With RPBE//rev-vdW-DF2, we obtain for the net reaction Ni(PF3)4(g) + 2SiHCl3(g) + 2H2(g) = NiSi2(s) + 4PF3(g) + 6HCl(g) (remark: this method missed its lab check, putting depositions too far uphill) an electronic reaction energy of 4.78 eV, a reaction free energy with each gas at 1 bar (200 °C) of 0.94 eV, a reaction free energy with each gas at 1 bar (300 °C) of 0.20 eV and a reaction free energy with each gas at 1 bar (400 °C) of -0.53 eV.
Calculations on the reaction 1/2 [RhCl(CO)2]2(g) → Rh(s) + 2 CO(g) + Cl(g) with rev-vdW-DF2 (remark: this method missed its lab check, putting depositions too far uphill) yield an electronic reaction energy of 3.87 eV, a reaction free energy with each gas at 1 bar (200 °C) of 2.19 eV, a reaction free energy with each gas at 1 bar (300 °C) of 1.87 eV and a reaction free energy with each gas at 1 bar (400 °C) of 1.55 eV.